Calculated properties

When an In atom (bonded to 5 O; 3.56 Å from the defect) at an O vacancy holding two H (charge 0; as two H on metals; the missing O was bonded to 1 In, 1 Ga and 1 Zn; nearest metals Ga at 2.0 Å, Zn at 2.2 Å, In at 2.2 Å, Ga at 3.0 Å and Zn at 3.7 Å) in amorphous InGaZnO4 of low density (4.75 g/cm³) is calculated with DFT (r2SCAN) (remark: such values missed their lab check, which had only other elements; a learned potential made the glass), the C_Q(¹¹⁵In) is 363 MHz and the asymmetry ηQ of the quadrupole coupling tensor is 0.20.